{"compound": "orthorhombic Ba₅Ag₃", "space_group": "Fmmm, orthorhombic", "system": "magnesium substitutional on silver (10-fold site), site fraction 1/12", "method": "MACE-MPA-0 (machine-learned potential)", "substitution energy E_sub [eV]": 0.39}
{"compound": "triclinic BaSiTe₃(1 0 0) surface", "space_group": "P1̄, triclinic", "system": "22.6 Å slab", "method": "SCAN+rVV10", "remark": "doubtful: it includes the strain energy of another functional's geometry", "surface energy γ [J/m²]": 0.21}
{"compound": "tetragonal TiPtPdAu(1 0 0) surface", "space_group": "I4̄m2, tetragonal", "system": "7.9 Å slab", "method": "r2SCAN", "density of states within about 0.2 eV of the Fermi energy [states/eV per atom]": 0.887}
{"compound": "orthorhombic Mo₅Sn", "space_group": "Cmmm, orthorhombic", "method": "PBEsol", "mean atomic volume [Å^3/atom]": 16.0}
{"compound": "monoclinic Nb₂NiGe₂(1 0 0) surface", "space_group": "C2/m, monoclinic", "system": "8.6 Å slab", "method": "HSE06", "calculated band gap Eg [eV]": 0.00}
{"compound": "orthorhombic W₃Mo₂Ni", "space_group": "Amm2, orthorhombic", "method": "EAM (force field)", "mean atomic volume [Å^3/atom]": 15.3}
{"compound": "monoclinic ordered Ga₀.₅Al₀.₅P", "space_group": "C2, monoclinic", "system": "boron substitutional on gallium (site 3 of 3), doped with 16.7% boron", "method": "HSE06", "lattice parameter a [Å]": 5.391, "lattice parameter b [Å]": 16.18, "lattice parameter c [Å]": 5.398, "⟨d⟩ from the doped site to its 4 NNs [Å]": 2.069, "lattice volume change on a per-atom basis [%]": -4.178}
{"compound": "ScNiP", "space_group": "Pnma", "system": "(001) surface, 3.5 Å film", "method": "PBEsol", "calculated band gap Eg [eV]": 0.00}
{"compound": "trigonal Al₂In₁₃Ga₉Se₂₄", "space_group": "P31m, trigonal", "system": "intermediate pair", "method": "rVV10", "E(pair) − E(isolated defects) [eV]": 0.148}
{"compound": "V12CuGe3", "space_group": "Pmmm", "system": "neutral V vacancy (site 5 of 5), 32-atom cell, from the pure elements", "method": "PET-OMat-S (machine-learned potential)", "energy of formation [eV]": 2.01}
{"compound": "Sc3AsTe", "space_group": "P21/m", "system": "(100) surface, 6.4 Å film", "method": "r2SCAN+SOC", "vacuum work function [eV]": 2.80}
{"compound": "cubic Ta₄GaTe₄Se₄", "space_group": "F4̄3m, cubic", "system": "germanium substitutional on gallium, site fraction 1/4", "method": "r2SCAN", "density of states within about 0.4 eV of the Fermi energy [states/eV per atom]": 0.586}
{"compound": "tetragonal Ag₄Sn(1 0 1) surface", "space_group": "I4/m, tetragonal", "system": "10.6 Å slab", "method": "vdW-DF3-opt2", "remark": "doubtful: it includes the strain energy of another functional's geometry", "surface energy γ [J/m²]": 1.00}
{"compound": "rhombohedral Pb₂CGe(112̄0) surface", "space_group": "R3m, rhombohedral", "system": "4.0 Å slab", "method": "r2SCAN", "valence band maximum below the vacuum level [eV]": 4.58}
{"compound": "Sn2Pt2SSe7", "space_group": "Cm", "method": "rVV10", "GH [GPa]": 22.90, "Hill Young's modulus EH [GPa]": 58.11, "Poisson's ratio (Hill)": 0.269}
{"compound": "monoclinic scandium niobate (ScNbO₄)", "space_group": "C2/c, monoclinic", "system": "(0 1 0) slab, 5.2 Å slab", "method": "r2SCAN", "remark": "doubtful: the cells may differ in a second way, such as a distortion that only some of them made, so their differences needn't come from the stated change", "surface energy γ [J/m²]": 1.11}
{"compound": "Lu2ZrO5", "space_group": "Cmcm", "system": "(001) surface, 10.7 Å film", "method": "PET-OMat-S (machine-learned potential)", "surface energy γ [J/m²]": 1.34}
{"compound": "monoclinic aluminum niobate", "system": "rhodium substitutional on niobium, site fraction 1/6", "method": "r2SCAN+D3(BJ)-ATM", "remark": "doubtful", "calculated max. energy gap near EF [eV]": 1.042}
{"compound": "Ag₄Cu", "system": "(001) film, film thickness ca. 11 Å, Miller indices {103} in the underlying tetragonal lattice, Au substitution at the outermost Ag positions", "method": "r2SCAN", "vacuum work function [eV]": 4.83}
{"compound": "rhombohedral Ba₂Sr₂IrS₆", "space_group": "R32, rhombohedral", "method": "PBEsol", "formation enthalpy [eV per atom]": -1.60}
{"compound": "cubic YScRhNi", "space_group": "F4̄3m, cubic", "system": "niobium substitutional on scandium, site fraction 1/8", "method": "r2SCAN+SOC", "remark": "doubtful: it includes the strain energy of another functional's geometry", "substitution energy E_sub [eV]": 1.46}
{"compound": "trigonal ordered Cd₀.₅Zn₀.₅S", "space_group": "P3m1, trigonal", "system": "neutral cadmium vacancy (site 3 of 3), 36-atom simulation cell", "method": "PBEsol", "average outward breathing displacement of the defect's nearest neighbours [Å]": -0.208, "largest atomic shift in the host crystal [Å]": 0.247}
{"compound": "rhombohedral MgCoO₃(0001) surface", "space_group": "R3̄, rhombohedral", "system": "18.0 Å slab", "method": "vdW-DF", "remark": "doubtful: it includes the strain energy of another functional's geometry", "surface energy γ [J/m²]": 1.16}
{"compound": "orthorhombic ordered Ta₁.₅Nb₀.₅V₃Si₃", "space_group": "Amm2, orthorhombic", "system": "lead substitutional on vanadium (14-fold site), doped with 16.7% lead", "method": "optB88-vdW", "density of states within about 0.4 eV of the Fermi energy [states/eV per atom]": 0.731}
{"compound": "RuRhCo", "space_group": "I4mm", "system": "(100) surface, 9.2 Å film", "method": "r2SCAN", "remark": "doubtful", "vacuum work function [eV]": 4.52}
{"compound": "orthorhombic SrMg₂O₃", "space_group": "Immm, orthorhombic", "method": "SevenNet-l3i5 (machine-learned potential)", "B0 [GPa]": 108}
{"compound": "Pb4S3Se", "space_group": "P-1", "system": "neutral S vacancy (site 2 of 2), 32-atom cell", "method": "DD-RSH-CAM", "remark": "doubtful: the k-mesh, or the interpolation on it, may be too coarse", "calculated max. energy gap near EF [eV]": 0.553, "calculated energy separation between the highest filled and lowest empty states [eV]": 0.553}
{"compound": "Ta2Mo9", "space_group": "P-1", "method": "HSE06", "remark": "doubtful: it includes the strain energy of another functional's geometry", "formation enthalpy [eV per atom]": -0.11}
{"compound": "triclinic Nb₃Rh₇", "space_group": "P1̄, triclinic", "system": "neutral nitrogen in an interstitial position, Nb-rich case, periodic cell with 30 atoms", "method": "PET-MAD-S 1.6 (machine-learned potential)", "energy of formation [eV]": -0.09}
{"compound": "monoclinic Sr₂NbN₃", "space_group": "C2/c, monoclinic", "system": "silicon substitutional on nitrogen (site 3 of 4), site fraction 1/12", "method": "HSE06", "calculated max. energy gap near EF [eV]": 0.979, "calculated energy separation between the highest filled and lowest empty states [eV]": 0.979, "total spin magnetic moment of the cell [μB]": 1, "maximum local spin moment [μB]": 0.306}
{"compound": "trigonal NbWAl₁₀", "space_group": "P312, trigonal", "system": "cadmium substitutional on aluminum (site 2 of 5), site fraction 1/40", "method": "PBEsol", "substitution energy E_sub [eV]": 1.41}
{"compound": "rhombohedral LaPt₄CuGa₂(112̄0) surface", "space_group": "R3̄m, rhombohedral", "system": "8.5 Å slab", "method": "BEEF-vdW", "vacuum work function [eV]": 4.60}